First-principles data

Task: estimate the GGA-PBE result for AgInSn (space group Cm).
Answer: minimum distance between any two atoms 3.083 angstrom

Task: estimate the r²SCAN result for Nb2As3P (space group Cm).
Answer: minimum distance between any two atoms 2.423 angstrom

Task: estimate the GGA-PBE result for CsRbLu2Se4 (space group C2/m).
Answer: minimum distance between any two atoms 2.849 angstrom

Q: What does GGA-PBE give for a (100) slab of Hg5 Se2 Te3 (space group C2) (10.3 Å film)?
A: The minimum distance between any two atoms is 2.464 angstrom.